CdMg3O8Zn4 in P3m1, V_Zn^{0} defect (site 1 of 4), 48-atom simulation cell / HSE06 hybrid DFT (remark: doubtful) / net spin magnetic moment per cell 2 Bohr magnetons
BaSr3Pd in Pm-3m, Ag substituting for Pd, 25% Ag / GGA-PBEsol / DOS near E_F (about ±0.4 eV) 0.888 states/eV per atom